Simulation summary

* In₂Ta₂CO₇ [P1], pair arrangement: intermediate: optPBE-vdW (remark: doubtful: it includes the strain energy of another functional's geometry) pair interaction energy E_int (negative values indicate attraction) -0.248 eV
* CaMnIn₅ [P4/mmm]: r2SCAN meta-GGA lattice parameter a 4.706 Å, unit cell dimension c 7.674 Å
* CsRbCuAuCl₆ [I4̄m2]: LC-ωPBE strong optical absorption onset E_onset at 10 μm⁻¹ 5.758 eV, spectral reflectance at 589 nm 11.59 %, RI at 589 nm 2.032, extinction coefficient κ (λ = 589 nm) 0.000, RI at 193 nm 2.897, extinction coefficient κ (λ = 193 nm) 1.864
* WSTe [Cm], neutral Te-on-S antisite (Te_S) (site 4 of 4), calculated in a cell of 24 atoms: HSE06 hybrid DFT calculated largest spacing between adjacent energy levels near the Fermi level 1.114 eV, calculated gap between the highest occupied and lowest unoccupied levels 1.114 eV
* FeCo5Ga6 [Immm]: MACE-MPA-0 (machine-learned potential) heat of formation -0.26 eV atom⁻¹
* V₃P [Pm3̄n], As replacing P (As_P), substituted fraction x = 1/8: HSE06 hybrid DFT electronic DOS in a window of about ±0.4 eV centered on the Fermi energy 0.388 states/eV per atom
* SrAuZn₃ (100) surface [I4mm], 6.4 Å slab: r2SCAN meta-GGA E_surf 0.86 J/m^2
* In₂Ga₃Sb₅ [I4̄m2]: HSE06 hybrid DFT heat of formation -0.22 eV atom⁻¹
* Au5Ag [Cmmm]: r2SCAN meta-GGA electronic DOS in a window of about ±0.2 eV centered on the Fermi energy 0.276 states/eV per atom
* PdAgCu4Sn2 [Pm]: r2SCAN meta-GGA lattice parameter a 4.787 Å, lattice constant b 4.412 Å, unit cell dimension c 5.757 Å
* RuTlF₆ (112̄0) surface [R3̄m], 15.5 Å slab: HSE06 hybrid DFT magnetic moment per atom 0.38 Bohr magnetons per atom
* Ca₂PF (010) surface [Pmmn], 10.6 Å slab: HSE12 calculated bandgap energy 0.67 eV